Simulation summary

| compound | system | theory | remark | bond distance of the new Si-O bond in the final state [Å] |
|---|---|---|---|---|
| amorphous SiO2 with 4.1 OH per nm² | reaction O-H* + SiMe3(NHSiMe3) → O-SiMe3* + SiMe3(NH2) (SiMe3(NHSiMe3) = hexamethyldisilazane), 1.45 nm² cell | r2SCAN+rVV10 | one patch of a glass that a learned potential made; the reference surface relaxed to a lower form; the slab has a lower form | 1.69 |